- tetragonal Cs2CaF4 (I4/mmm): an estimate of Ce³⁺'s light (r2SCAN+U ΔSCF and a learned potential's force constants, scaled to measurement) estimated Ce³⁺ 5d→4f emission energy 3.72 eV